Crystal	Symmetry	Method	ωp [eV]	Square root of the mean-square Fermi velocity [×10⁵ m/s]	Electrical resistivity times electron MFP [×10⁻¹⁶ Ω m²]	ħω_p,min [eV]	Highest plasma frequency ωp in any direction [eV]	Figure of merit ρλ along the optimal transport axis [×10⁻¹⁶ Ω m²]
Ti4CN	P2/m	DFT (r2SCAN)	3.39	2.83	13.1	3.03	3.60	11.9
Nb3Ti2Ge3	Cmcm	DFT (r2SCAN)	2.64	2.31	18.6	1.74	3.67	10.5
Sn2Ba2Sb2P	C2/m	r2SCAN+rVV10	2.15	4.70	56.5	1.48	2.68	36.3
ZnNi15Ti4	P4/mmm	DFT (r2SCAN)	2.33	3.16	36.8	1.76	2.57	28.2